DFT results

Zr at the Cd position (Zr(Cd)) in CdCN₂ (R3̄m) (1 in 8) was studied in DFT (r2SCAN), where its lattice constant a equals 3.517 Å, its lattice constant c equals 14.79 Å, its mean distance from the doped site to its 6 nearest neighbours equals 2.245 Å and its change in volume per atom equals -0.117 %.

Sb at the Te position (Sb(Te)) (4-fold site) in Ca₂NiTe₄O₁₀Cl₂ (P1̄) (1 in 8) was studied in hybrid DFT (HSE06), where its lattice constant a equals 5.437 Å, its lattice constant b equals 7.258 Å, its lattice constant c equals 8.770 Å, its mean distance from the doped site to its 4 nearest neighbours equals 2.118 Å and its change in volume per atom equals -0.523 %.

Within DFT (r2SCAN), Sn₃Ge₃Se₄Te₂ (Cm) is found to have a lattice constant a of 18.45 Å, a lattice constant b of 4.165 Å and a lattice constant c of 8.759 Å.

Br substituting for Se in W3Se2Te4 (P-6m2) (1 in 8) was studied in r²SCAN+rVV10, where its lattice constant a equals 3.465 Å, its lattice constant c equals 21.51 Å, its mean distance from the doped site to its 3 nearest neighbours equals 2.664 Å and its change in volume per atom equals 0.678 %.